ZrPdGa in P-6m2, No. 187, with the lattice vectors of NbPdGa / WC / mean Fermi velocity: 5.362 10⁵ m/s